First-principles data

Calculations on gaseous Fe(CO)3(N2) (name: tricarbonyl(dinitrogen)iron) with binary-encounter-Bethe (BEB) theory on G0W0 levels//ωB97X-D3(BJ) (remark: not checked against measurements) yield a maximum total electron-impact ionization cross section of 16.4 Å² and an incident electron energy at maximum ionization cross section of 98 eV.
Calculations on an ordered monolayer of the sulfonic acid C8H18O3S (R-SO3H → RSO3* + ½ H2, R = octyl) on bare Al(111) (4.84 molecules per nm², 1 per cell) with rev-vdW-DF2 (remark: not checked against measurements; a thicker slab binds a little more weakly) yield a SAM formation energy per molecule vs the unfunctionalized surface and gas-phase precursor (negative if exothermic) of -2.60 eV and a reaction energy per unit area relative to the uncoated surface and gas-phase molecules (negative = favorable) of -12.6 eV/nm².
With HISS, we obtain for P on Si's site next to a vacancy of N in β-Si3N4 (P63/m) (on the N site with 3 Si neighbours at a mean 1.74 Å, net spin 0 μB at charge +2 and 1 μB at charge +1) (remark: one charge is never the lowest (negative U); such values missed their lab check) a vertical emission energy for radiative electron capture at charge state +2 of 3.07 eV, an E_opt (vertical), electron photoionization to the conduction band from charge +1 of 6.16 eV, an Eem^vert (h⁺ capture, initial q = +1) of 0.46 eV and a Franck-Condon photoionization energy for hole release from charge +2 of 3.56 eV.
Calculations on the reaction Si-O + H2S → Si-SH + H-O of one molecule with one Si-O bond in non-crystalline SiO₂ with 1 mol of OH per 6 mol of Si (simulation cell Si₃₆O₇₅H₆) (after reaction at a typical 1.59 Å bond between the Si under attack (4 O neighbors) and the leaving O (2 Si neighbors, bond angle 172°)) with r2SCAN+rVV10 (remark: the glass is a bond-switching model; the attacked bond doesn't fully break) yield a net Bader charge of the silicon atom under attack of 3.14 e, an atoms-in-molecules (AIM) net charge of the leaving oxygen of -1.53 e, a Bader charge of the molecule-derived S of -0.64 e and a Bader charge on the transferred H atom of 0.69 e.
Calculations on Mn on Si's site in 3C-SiC (F-43m) (3C polytype, charge -2, spin 5/2, about Td symmetry, nucleus: C with 4 Si at 1.88 to 1.90 Å, 3.61 Å from the atom with the most spin, mean of 12 alike) with r2SCAN on HSE06 geometries (remark: in a test radical the isotropic part was over 25% off the all-electron value) yield a carbon-13 contact hyperfine coupling of 0.50 MHz and a dipolar ¹³C hyperfine coupling constant T (A∥ = a_iso + 2T) of 0.36 MHz.
With r2SCAN+rVV10//rev-vdW-DF2, we obtain for the reaction Cu(P(CH3)3)(acac)* → Cu(CH3C(O)CHC(CH2)O)(P(CH3)3)* + H* on Al/Cu-terminated θ-CuAl2(101) (acac: acetylacetonate) (remark: the same calculation in rev-vdW-DF2 missed its lab check; only an estimate, as no saddle converged) a forward activation barrier from the adsorbed reactant of 0.72 eV and an ETS − E(gas-phase reactant) of -2.32 eV.
Calculations on the reaction S-S + HCl → S-Cl + H-S of one molecule with one S-S bond in non-crystalline GeS₂ (representative site, S–S bond 2.06 Å, attacked S bound to 1 S and 1 Ge, leaving S bound to 1 S and 1 Ge at 94° to the bond) with r2SCAN on r2SCAN+rVV10 geometries (remark: not checked against measurements; a learned potential made the glass) yield an insertion energy of the intact molecule from the gas phase to a site beside the bond in the empty glass of -0.14 eV.
Calculations on interstitial O near the a-Al₂O₃/a-In₃GaZn₂O₈ interface (on the a-Al₂O₃ side, 1.3 Å from interface 1, bonds: 2 O at charge +2, 3 Al at charge -2) with HISS (remark: one site in one model; includes a wider rearrangement of the stack; not converged with the cell's size; the same calculation in HSE06 missed its lab check) yield an Et − Ev (+1/0), a-In₃GaZn₂O₈ of 2.01 eV.
With r2SCAN, we obtain for vacancy-assisted Cd migration in hafnium nitride (Fm3̄m, cubic) (N sublattice, paired with V_N, rich limits at the elemental references or the onset of spontaneous vacancy formation, other compounds not considered) (remark: this method missed its lab check; diffusion in real samples may be far faster) a Q with thermal equilibrium vacancies (Hf-rich limit) of 2.91 eV and a Q with thermal equilibrium vacancies (N-rich limit) of 3.80 eV.
Calculations on Mg-site Cu in magnesium oxide (Fm3̄m, cubic) (charge 0, spin 1/2, about D4h symmetry, nucleus: Cu with 6 O at 2.03 to 2.16 Å, part of the defect and with the most spin) with PBEsol on HSE06 geometries (remark: transition-metal guests' couplings missed their lab check; much of the isotropic part may be the PAW potential's error; the orbital term is left out, and may be large) yield an isotropic hyperfine coupling constant a_iso for ⁶³Cu of -174 MHz.
With r2SCAN, we obtain for ZnO (P63mc) with Mo on 1.39% of the Zn sites (5.9×10²⁰ cm⁻³) (periodic array of neutral dopants, at the undoped r2SCAN lattice, site symmetry 3m, no spin-orbit coupling) (remark: the same calculation in HSE06 missed its lab check) a Burstein–Moss shift of the undoped host at the same electron concentration in the rigid-band approximation of 1.353 eV, an optical mass for the same number of electrons added to the frozen bands of the undoped host of 0.470 m₀ and a bare plasma energy for the same number of electrons in the rigid bands of the undoped host of 1.86 eV.
With r2SCAN on r2SCAN+rVV10 geometries, we obtain for N_S-doped HfS₂ (P-3m1) at 5.56% site fraction, 1.7×10²¹ N/cm³ (bulk layered phase, periodic dopants (q = 0), cell fixed to the undoped r2SCAN+rVV10 lattice) (remark: the same calculation in HSE06 missed its lab check) a relative spin-orbit correction to the hole conductivity mass (host bands held rigid, equal hole density) of 7 %.
With r2SCAN + Kubo-Greenwood on PBEsol geometries, we obtain for a random distribution of Sn on the Al sublattice of nickel monoaluminide (Pm3̄m, cubic) (concentration 24% on the aluminum sublattice, 11.8 per 100 sites overall, frozen ions, orientationally averaged) a residual resistivity ρ0 of 9.4 μΩ·cm and a residual electrical resistivity normalized by defect concentration of 0.80 μΩ cm per % of sites.
With B3LYP-D4/C-PCM, we obtain for the intermediate in the aqueous cleavage of the Si-O bond of Si(CH2NH2)(OH)2-OSiH3 (a cluster model of a low-k film or a silane's monolayer) by H3PO4 (3 further explicit waters, etchant at 1 mol/L, associative path; at this point: adduct) an interatomic distance r(Si-O) for the bond to the departing group of 1.743 angstrom.
With r2SCAN, we obtain for an Mo atom inserted into amorphous GeS₂ (total cell charge +3, mean over cells of the lowest-energy site) (remark: a learned potential made the glass; the guest binds to a flaw of the glass in some cells) an atoms-in-molecules (AIM) charge on Mo of 1.46 e and a total magnetic moment of 2 Bohr magnetons.
With LAK on r2SCAN geometries, we obtain for a Zn atom (neighbours O at 1.94, 1.96 and 2.01 Å; H at 1.66 Å; nearest metal Zn at 2.58 Å; 1.66 Å from the defect) at interstitial H (charge -1; as H on metal; nearest metals Zn at 1.7 Å, Zn at 1.7 Å, Zn at 2.6 Å, Zn at 2.7 Å and Zn at 2.9 Å) in a-InZnO (In:Zn = 1:2) (remark: such values missed their lab check; a learned potential made the glass; usually not the lowest form at this charge; includes a lasting rearrangement of the glass) a ⁶⁷Zn quadrupolar coupling constant C_Q of 19.1 MHz and a ηQ of 0.65.